Benchmark for NpOS (P4/nmm)

Density: calculated: DFT-PBEsol 10.25 g/cm³; DFT-r2SCAN 9.65 g/cm³ | measured: 9.71 g/cm³ (tetragonal)